Calculations on CFCl insertion into H$_3$Si-SiH$_3$ with OrbMol (a learned potential, on PBE0 structures) yield an insertion barrier height of 30.48 kJ mol⁻¹, a Δ$_r$E of -257.61 kJ mol⁻¹ and a singlet-triplet energy gap ΔE$_{ST}$ of the attacker of 155.44 kJ mol⁻¹.